Task: estimate the r2SCAN+rVV10 result for the removal of one surface atom as AlCl3(g) on NiAl(110) surface carrying 13.0 adsorbed chlorine atoms per nm², with no adsorbates beforehand (surface unit cell of 0.92 nm²) (remark: not checked against measurements; a rebuilt layer, which a real surface needn't reach; an upper bound; r2SCAN+rVV10's magnetism here may be an artefact).
Answer: E$_{removal}$ (easiest site found, any ligands from the surface) 1.28 eV

Task: estimate the r2SCAN ΔSCF result for an O atom (bonded to 2 W at 2.03 to 2.17 Å and 2 Zr at 2.13 to 2.20 Å; 2.4 Å from the defect's centre; 1.5 Å outside the electrode's outer plane that the polarization points towards) at interstitial H (0.4 Å outside the electrode's outer plane that the polarization points towards) in a stack of orthorhombic Hf0.5Zr0.5O2 between W(001) electrodes with 6.0 more O per nm² (remark: atoms' shifts narrowly missed their lab check; one small model of the interface; the stack has a lower, rebuilt form; the shift's zero is unsure by a few tenths of an eV).
Answer: core-level O 1s binding-energy shift (relative to the mean line 3 to 5.5 Å from the metal in the orthorhombic Hf0.5Zr0.5O2 without the defect) 0.11 eV

Task: estimate the DFT-HSE06 result for the F$_{i}$–C$_{i}$ complex in diamond cubic silicon (charge 0, spin 1/2, about Cs symmetry, nucleus: Si with 4 Si at 2.30 to 2.37 Å, 3.4 Å from the atom with the most spin, mean of 2 alike) (remark: sensitive to the k-mesh; the isotropic part lacks core polarization).
Answer: eigenvalue of A(²⁹Si) closest to zero -31.9 MHz, middle principal silicon-29 HFC value by magnitude -32.6 MHz and ²⁹Si A-tensor eigenvalue of greatest magnitude -51.7 MHz

Q: What does PBEsol ΔSCF on HSE06 geometries give for an O atom (bonded to 3 Al at 1.77 to 1.80 Å; 2.7 Å from the defect's centre; 1.5 Å into the amorphous Al2O3 from the interface) at an O vacancy with added N (charge +1; 0.1 Å into the amorphous InGaZnO4 from the interface) in a stack of amorphous Al$_{2}$O$_{3}$/amorphous InGaZnO$_{4}$ heterostructure (remark: atoms' shifts narrowly missed their lab check; one small model of the interface; includes a wider rearrangement of the stack; the band offset between the layers probably has the wrong sign)?
A: The O 1s chemical shift from the average binding energy in the bulk-like region of the amorphous InGaZnO$_{4}$ in the absence of the defect is 1.72 eV, the initial-state contribution to the O 1s core-level shift relative to the mean line position inside defect-free amorphous InGaZnO$_{4}$ is 0.33 eV and the final-state term in ΔE$_{B}$(O 1s), taking the interior mean of the defect-free amorphous InGaZnO$_{4}$ as zero is 1.39 eV.